{"compound": "clean Si₀.₅Ge₀.₅(100) p(2x2) slab with tilted dimers", "system": "recoil ejection of Si from the surface, kick 50° from the outward normal at a random open azimuth to the Si atom, which has 3 Si-Ge bonds to the surface and lies 0.88 Å below the highest atom, 1.22 nm² cell at 0 K, one trajectory after a recoil of 7.029 eV", "method": "r²SCAN molecular dynamics", "force on Si at 12.16 fs (positive back toward the surface) [eV/Å]": -0.24, "force on Si at 22.95 fs (positive back toward the surface) [eV/Å]": -0.17, "force on Si at 34.53 fs (positive back toward the surface) [eV/Å]": 1.79, "force on Si at 47.98 fs (positive back toward the surface) [eV/Å]": 1.86, "force on Si at 64.67 fs (positive back toward the surface) [eV/Å]": 1.06, "force on Si at 87.41 fs (positive back toward the surface) [eV/Å]": 0.46}